Simulation summary

LDA run on CsH₂N (#8) finished: mean atomic volume = 16.7 Å3/atom
PET-MAD-S 1.6 (machine-learned potential) run on HfPt₂Au (#139) finished: heat of formation = -0.92 eV/atom
PBEsol+U run on K₂CuF₂Br₂ (#12) finished: maximum spin magnetic moment on a single atom = 0.681 μ_B
vdW-DF2 run on In5GaP2Bi4 (C2) finished: mean atomic volume = 37.3 Å3/atom